compound; symmetry; theory; result
ScHfZr4Ge4; P4/m; r²SCAN; "magnetisation μ0M 0.052 T; spin polarisation P(EF) 12 %"
tetragonal F6 Fe1 Mg2; P4₂/mnm, No. 136; r2SCAN+U; magnetisation μ0M 0.46 T
rhombohedral Be2 F8 Rb1 V1; R3̄, No. 148; r2SCAN+U; magnetisation μ0M 0.14 T
cubic Ba4 Mo1 O12 Pu3; Im3̄m, No. 229; r²SCAN; magnetisation μ0M 0.22 T
cubic Al1 Co1 La4; F4̄3m, No. 216; r²SCAN; "magnetisation μ0M 0.048 T; spin polarisation P(EF) 22 %"
Tl2FePu3O12; C2/m; r²SCAN; magnetisation μ0M 0.38 T
tetragonal Co4 Fe3 Ga1; P4/mmm, No. 123; r²SCAN; "magnetisation μ0M 1.90 T; spin polarisation P(EF) 80 %"
monoclinic Au1 F5 Rh1; C2/c, No. 15; r²SCAN; magnetisation μ0M 0.11 T